Simulation summary

formula & symmetry & system & theory & remark & result \\
\hline
Y3Fe8Ni & R-3m, rhombohedral & neutral nickel antisite on the iron site (7-fold site), 36-atom cell & HISS & doubtful: the cells may be in different spin or electronic states, so their differences needn't come from the stated change & average DOS within approximately ±0.4 eV of the Fermi level 0.337 states/eV per atom; DOS spin polarization near EF -11.26 %; total spin moment per cell 56.8 Bohr magnetons \\
V3Cr4 & R-3, rhombohedral & manganese atom occupying a chromium lattice site (next to 8 Cr), 1 in 16 & rMS-RPBEl & - & average DOS within approximately ±0.4 eV of the Fermi level 0.799 states/eV per atom \\
orthorhombic LaLuO3 & - & titanium atom occupying a lutetium lattice site, 1 in 8 & SevenNet-l3i5 (machine-learned potential) & - & energy of substitution 2.0 eV \\
Ca2Hf3O8 & C2/m & (110) surface, 16.4 Å film & DFT-PBEsol & - & specific surface energy 1.2 J m-2 \\
LiBa5Nb4O15 & R-3m, rhombohedral & neutral oxygen monovacancy (site 1 of 3), 25-atom cell, from the pure elements & SevenNet-l3i5 (machine-learned potential) & - & defect formation energy 5.9 eV \\
In12Ga3SiN14 & I-4, tetragonal & - & DFT-PBEsol & - & largest local spin magnetic moment μ_spin 0.225 Bohr magnetons \\
LaCuRhGe2 & I-4m2, tetragonal & (100) surface plane, 8.4 Å film & hybrid DFT (HSE06) & doubtful: it includes the strain energy of another functional's geometry & specific surface energy 1.2 J m-2 \\
ZrPt3Al2 & P63/mmc, hexagonal & silicon atom occupying an aluminum lattice site, 1 in 12 & DFT (r2SCAN) & - & energy of substitution 1.0 eV \\
Sc3Zr & P4/mmm, tetragonal & (110) surface plane, 11.3 Å film & DFT-PBEsol & - & theoretical band gap 0.0 eV \\
IrCoCu2Al6 & P3m1, trigonal & - & MS0 & - & average DOS within approximately ±0.4 eV of the Fermi level 0.279 states/eV per atom \\
Y4Ga2SnGe3 & Cm & - & DFT (r2SCAN) & - & average volume per atom 23 Å^3/atom \\
MgAg3ZnGa & P21/m, monoclinic & (100) surface plane, 14.8 Å film & DFT (r2SCAN) & - & vacuum work function 4.1 eV \\
Cd2ZnSSe2 & Pm & - & hybrid DFT (HSE06) & - & theoretical largest Eg near the Fermi energy 1.666 eV; theoretical ε(lowest unoccupied) − ε(highest occupied) 1.666 eV \\
NiCuSn6 & R-3, rhombohedral & - & DFT-PBEsol & - & formation energy per atom 0.0 eV/atom \\
Ti2Ru & I4/mmm, tetragonal & tantalum atom occupying a titanium lattice site, 1 in 18 & r2SCAN-L & - & average DOS within approximately ±0.4 eV of the Fermi level 0.941 states/eV per atom \\
K2Pd3Te4 & Fmmm, orthorhombic & - & mTASK & - & theoretical Eg (direct) 1.100 eV \\
ScAgSe2 & P212121 & (001) surface, 13.1 Å film & DFT-PBEsol & - & electron affinity (EA) 5.1 eV \\
Ba3Au & Cmcm, orthorhombic & (110) surface plane, 12.6 Å film & DFT (r2SCAN) & - & specific surface energy 0.5 J m-2 \\
Hf2NbSb & P4/mmm, tetragonal & zirconium atom occupying a niobium lattice site, 1 in 8 & hybrid DFT (HSE06) & - & energy of substitution 0.0 eV \\
CuZnBi & - & germanium atom occupying a bismuth lattice site in a sheet, 1 in 8 & hybrid DFT (HSE06) & doubtful: it includes the strain energy of another functional's geometry & energy of substitution 0.8 eV \\
ZrTi2V3C6 & P-1, triclinic & neutral titanium monovacancy, 24-atom cell & r2SCAN+SOC & - & average DOS within approximately ±0.4 eV of the Fermi level 0.319 states/eV per atom \\
CsRbSrSn2S4 & Cm, monoclinic & - & hybrid DFT (HSE06) & - & average distance from Cs to its 12 nearest neighbors 3.849 Å; average distance from Rb to its 12 nearest neighbors 3.826 Å \\
GaAl4B3N8 & Cm, monoclinic & neutral nitrogen monovacancy (site 2 of 8), 32-atom cell, from the pure elements & r2SCAN+D4 & - & defect formation energy 5.3 eV \\
Hf2Zr2TiSe10 & Cm & - & HSE06+D3 & - & theoretical band gap 0.8 eV \\
Sr3Ga2As4 & C2/c & Y substituting for Sr (6-fold site), 1 in 12 & DFT-PBEsol & - & energy of substitution 0.3 eV \\
Ti2Rh3 & - & (001) thin film, about 8 Å thick, with Ni for the outermost Rh & hybrid DFT (HSE06) & - & theoretical band gap 0.0 eV \\
Hf3Pd2NiGaAl2 & - & (010) thin film, about 12 Å thick ({10-10} on the underlying hexagonal axes), with Au for the outermost Pd & optB88-vdW & - & average DOS within approximately ±0.2 eV of the Fermi level 0.567 states/eV per atom \\
Hf6C5 & R-3m, rhombohedral & zirconium atom occupying a hafnium lattice site (site 2 of 3), 1 in 18 & DFT-PBEsol & - & length of lattice vector a 3.583 Å; lattice constant c 42.12 Å; average distance from the dopant site to its 4 nearest neighbors 2.279 Å; atomic volume change ΔΩ/Ω0 0.240 % \\
La2Pt2Mg & P4/mbm & - & DFT-PBEsol & - & reflectance at 589 nm 48.07 %; n(589 nm) 2.359; 589 nm extinction coefficient 2.624; n(193 nm) 1.143; 193 nm extinction coefficient 2.074 \\
HfTiMoCo & F-43m, cubic & (110) surface plane, 8.8 Å film & hybrid DFT (HSE06) & doubtful: it includes the strain energy of another functional's geometry & specific surface energy 2.6 J m-2 \\
Sc2Ni3Si & P63/mmc & (10-10) surface, 4.3 Å film & HSE12 & - & average DOS within approximately ±0.2 eV of the Fermi level 0.268 states/eV per atom \\
SrCuMnSe3 & Cmcm, orthorhombic & (110) surface plane, 11.2 Å film & MACE-MPA-0 (machine-learned potential) & - & specific surface energy 0.4 J m-2 \\